Simulation summary

With PET-OMAD-S (machine-learned potential), we obtain for BaSr3Se3Te (Immm, no. 71) a volume of 33.0 Å³/atom.